{"formula": "α-cristobalite SiO₂(101) with a single-silanol density of 4.9 nm⁻²", "case": "band of the antisymmetric C-H stretch of CH3 bonded to O (4 modes per cell) at the reacting site after the step O-H* + Si(nPr)(OMe)3 → O-Si(nPr)(OMe)2* + MeOH, 1.6 nm² cell", "xc": "r2SCAN+rVV10", "remark": "the product may have lower forms", "average bond length for the stretching mode [angstrom]": 1.091, "Cartesian IFC between the bonded atoms in the bond direction [eV/Å²]": 30.4}
{"formula": "titanium diffusion in bulk body-centered cubic molybdenum", "xc": "DFT-PBEsol", "remark": "the same calculation in r2SCAN missed its lab check", "energy of substitutional Ti relative to the lowest-energy Ti configuration there [eV]": 0.00, "excess energy of the Ti_Mo–V_Mo defect complex over the most favorable Ti state there [eV]": 2.99}
{"formula": "bare TiN(100) surface", "case": "reaction [CO2]H* + RuO4 → [CO2]ORuO2(OH)* at a full inhibitor layer of HCOOH (bound by HCOOH → CHO2* + ½ H2; 5.6 per nm²), 1.78 nm² cell", "xc": "optB88-vdW//r2SCAN+rVV10", "remark": "not checked against measurements; its electronic state is in doubt; the adsorbed precursor is ionized, so this holds only at about one per cell", "ETS − EIS, with the adsorbed state as initial state (IS) [eV]": 0.67}
{"formula": "the gas-phase dissociative ionization e⁻ + ZrFCl → ZrF + Cl⁺ + 2 e⁻", "xc": "PBE0-D3(BJ)//ωB97X-D3(BJ)", "remark": "not checked against measurements; a ground state's spin is unsure", "thermochemical threshold at 0 K [eV]": 18.36}
{"formula": "bare Ru(0001) surface", "case": "tetrakis(dimethylamido)hafnium adsorbed on a full inhibitor layer of N,N-dimethylaniline (bound by PhNMe2 → C8H10N* + ½ H2; 1.9 per nm²), less one molecule per cell,, 1.57 nm² cell", "xc": "r2SCAN+rVV10", "nearest-neighbor distance from the molecule's N to surface Ru [angstrom]": 2.18, "nearest-neighbor distance from the molecule's Hf to surface Ru [angstrom]": 3.01, "Hf height of the precursor above the pristine layer's top heavy atom [angstrom]": -0.6, "net Bader charge of the adsorbed molecule [e]": -0.02}
{"formula": "4H-SiC", "sg": "P63mc", "case": "interstitial C, net spin 2 μB at charge 0 and 1 μB at charge -1, in a metastable form at charge 0", "xc": "DD-r2SCAN", "(0/1-) charge transition level above the VBM [eV]": 2.67, "(0/1-) charge transition level below the CBM [eV]": 0.83}
{"formula": "bond cleavage step SiCl₂N(C(CH₃)(NCH₃))(CH₃)* → SiClN(C(CH₃)(NCH₃))(CH₃)* + Cl* on the Si termination of IrSi(011) in the b < a < c setting", "xc": "harmonic transition-state theory on rev-vdW-DF2", "remark": "this method missed its lab check on barriers", "decadic logarithm of the forward rate coefficient in s⁻¹ at 200 °C": 12.1, "decadic logarithm of the forward rate coefficient in s⁻¹ at 300 °C": 12.1, "decadic logarithm of the forward rate coefficient in s⁻¹ at 400 °C": 12.2, "300 °C reverse rate constant per site at unit coverages, log10(k/s⁻¹)": 5.6}
{"formula": "amorphous InGaZnO₄ with no terminating surface groups", "case": "reaction HfCl3* → HfCl2* + Cl* (further dissociation; following HfCl4 → HfCl3* + Cl*; the grafted Hf is bonded to three O of the surface), 1.16 nm² cell", "xc": "r2SCAN+rVV10", "remark": "one patch of a glass that a learned potential made; other bonds change too", "zero-point correction to the activation barrier [eV]": 0.00, "zero-point correction to the reaction energy [eV]": 0.01}
{"formula": "t-phase (P42/nmc) ZrO₂ with Gd and Ge dopants on 6.25% and 3.12% of the cation sites and compensating vacancies on 1.56% of the O sublattice", "case": "stress-free, one quasi-random Zr29Gd2GeO63 cell", "xc": "r2SCAN+rVV10", "average Bader charge of Gd [e]": 2.23, "average Bader charge of Zr [e]": 2.69, "average Bader charge of Ge [e]": 2.49, "average Bader charge of O [e]": -1.35}
{"formula": "zero-bias junction of w-GaN(0001) with C-terminated TaC(111) on both sides", "case": "8 cation planes thick, rock-salt TaC strained to fit the film, single domain", "xc": "PBEsol on r2SCAN+rVV10 geometries", "remark": "the same calculation in HSE06 missed its lab check; an interface reacted; in GaN, electron barriers came out too high and hole barriers too low", "conduction-band offset from the electrode Fermi level (P away from the interface) [eV]": 0.45, "electron barrier height for polarization directed toward the interface [eV]": 1.24, "φBp at the interface where P points from the electrode into the film [eV]": 1.45, "Φp (P pointing toward the interface) [eV]": 0.66}
{"formula": "Pt₃Ga", "sg": "I4/mcm, no. 140", "case": "r2SCAN structure", "xc": "r2SCAN + spin-orbit coupling", "remark": "the lattice has imaginary phonons at 295 K in one or more functionals", "G/A (ballistic) across (001) [×10¹⁵ S/m²]": 0.475, "G/A (ballistic) across (100) [×10¹⁵ S/m²]": 0.547, "G/A (ballistic) across (110) [×10¹⁵ S/m²]": 0.573, "G/A (ballistic) across (101) [×10¹⁵ S/m²]": 0.540, "G/A (ballistic) across (111) [×10¹⁵ S/m²]": 0.562}
{"formula": "L12 Al₃Sc", "sg": "Pm3̄m, no. 221", "case": "Au_Sc center", "xc": "RPBE", "remark": "not checked against measurements", "V_rel [Å3]": 4.1, "lowest (most negative or least positive) strain derivative of the formation energy among defect orientations, (001) biaxial tension [meV/%]": -41, "largest (most positive or least negative) strain derivative of the formation energy among defect orientations, (001) biaxial tension [meV/%]": -19, "rate of change of the formation energy with uniaxial-stress tensile strain along [100], lowest value over orientations [meV/%]": -26, "rate of change of the formation energy with uniaxial-stress tensile strain along [100], highest value over orientations [meV/%]": -8}